Calculated properties

CaCuO2 (space group P4/mmm) was studied in DFT (r2SCAN), where its S11 + S12 at 0 K equals 2.14 1/TPa, its compliance coefficient S13 (0 K) equals -0.35 1/TPa and its compliance coefficient S33 (0 K) equals 5.26 1/TPa.
Within DFT (r2SCAN), CaTa2O6 (calcium metatantalate) (space group Pnma, orthorhombic) is found to have a compliance coefficient S11 (0 K) of 4.59 1/TPa, a compliance coefficient S22 (0 K) of 2.84 1/TPa, a compliance coefficient S33 (0 K) of 5.97 1/TPa, a compliance coefficient S12 (0 K) of -0.19 1/TPa, a compliance coefficient S13 (0 K) of -2.18 1/TPa and a compliance coefficient S23 (0 K) of -0.64 1/TPa.
TiSn3O8 (space group Immm) was studied in DFT (r2SCAN), where its compliance coefficient S11 (0 K) equals 3.00 1/TPa, its compliance coefficient S22 (0 K) equals 2.70 1/TPa, its compliance coefficient S33 (0 K) equals 2.78 1/TPa, its compliance coefficient S12 (0 K) equals -1.04 1/TPa, its compliance coefficient S13 (0 K) equals -1.05 1/TPa and its compliance coefficient S23 (0 K) equals 0.30 1/TPa.
MnMgGe (space group P4/nmm, tetragonal) was studied in DFT (r2SCAN), where its S11 + S12 at 0 K equals 7.43 1/TPa, its compliance coefficient S13 (0 K) equals -1.93 1/TPa and its compliance coefficient S33 (0 K) equals 8.17 1/TPa.
CuZrGe2 (space group P4/nmm, tetragonal) was studied in DFT (r2SCAN), where its S11 + S12 at 0 K equals 4.67 1/TPa, its compliance coefficient S13 (0 K) equals -2.22 1/TPa and its compliance coefficient S33 (0 K) equals 7.64 1/TPa.
Within r2SCAN+rVV10, ordered ZnTe0.5Se0.5 (space group I-42d, tetragonal) is found to have a S11 + S12 at 0 K of 13.7 1/TPa, a compliance coefficient S13 (0 K) of -7.95 1/TPa and a compliance coefficient S33 (0 K) of 21.5 1/TPa.
Within DFT (r2SCAN), FeGa3 (iron trigallide) (space group P4_2/mnm, tetragonal) is found to have a S11 + S12 at 0 K of 4.91 1/TPa, a compliance coefficient S13 (0 K) of -2.49 1/TPa and a compliance coefficient S33 (0 K) of 8.84 1/TPa.
Within DFT (r2SCAN), Y6TaO12 (space group R-3) is found to have a S11 + S12 at 0 K of 3.22 1/TPa, a compliance coefficient S13 (0 K) of -1.12 1/TPa and a compliance coefficient S33 (0 K) of 4.41 1/TPa.
chalcopyrite ZnSiAs2 (space group I-42d) was studied in DFT (r2SCAN), where its S11 + S12 at 0 K equals 8.26 1/TPa, its compliance coefficient S13 (0 K) equals -3.84 1/TPa and its compliance coefficient S33 (0 K) equals 12.0 1/TPa.
graphite (carbon) (space group P6_3/mmc, hexagonal) was studied in r2SCAN+rVV10, where its S11 + S12 at 0 K equals 0.79 1/TPa, its compliance coefficient S13 (0 K) equals 0.09 1/TPa and its compliance coefficient S33 (0 K) equals 25.5 1/TPa.
NiHfSi (space group Pnma, orthorhombic) was studied in DFT (r2SCAN), where its compliance coefficient S11 (0 K) equals 3.82 1/TPa, its compliance coefficient S22 (0 K) equals 4.66 1/TPa, its compliance coefficient S33 (0 K) equals 4.09 1/TPa, its compliance coefficient S12 (0 K) equals -1.14 1/TPa, its compliance coefficient S13 (0 K) equals -0.73 1/TPa and its compliance coefficient S23 (0 K) equals -1.64 1/TPa.
ordered AlSb0.5As0.5 (space group I-42d, tetragonal) was studied in r2SCAN+rVV10, where its S11 + S12 at 0 K equals 9.91 1/TPa, its compliance coefficient S13 (0 K) equals -4.84 1/TPa and its compliance coefficient S33 (0 K) equals 14.8 1/TPa.
Within DFT (r2SCAN), Ti5Si3 (pentatitanium trisilicide) (space group P6_3/mcm, hexagonal) is found to have a S11 + S12 at 0 K of 2.56 1/TPa, a compliance coefficient S13 (0 K) of -0.49 1/TPa and a compliance coefficient S33 (0 K) of 3.79 1/TPa.
Within DFT (r2SCAN), MnNbSi (space group P-62m, hexagonal) is found to have a S11 + S12 at 0 K of 4.33 1/TPa, a compliance coefficient S13 (0 K) of -2.23 1/TPa and a compliance coefficient S33 (0 K) of 6.77 1/TPa.
wurtzite-derived magnesium germanium nitride was studied in DFT (r2SCAN), where its compliance coefficient S11 (0 K) equals 4.55 1/TPa, its compliance coefficient S22 (0 K) equals 4.96 1/TPa, its compliance coefficient S33 (0 K) equals 4.06 1/TPa, its compliance coefficient S12 (0 K) equals -1.87 1/TPa, its compliance coefficient S13 (0 K) equals -0.55 1/TPa and its compliance coefficient S23 (0 K) equals -1.19 1/TPa.
Within DFT (r2SCAN), ordered In0.5Al0.5N (space group Pna2_1, orthorhombic) is found to have a compliance coefficient S11 (0 K) of 4.28 1/TPa, a compliance coefficient S22 (0 K) of 4.38 1/TPa, a compliance coefficient S33 (0 K) of 3.66 1/TPa, a compliance coefficient S12 (0 K) of -1.53 1/TPa, a compliance coefficient S13 (0 K) of -0.74 1/TPa and a compliance coefficient S23 (0 K) of -0.93 1/TPa.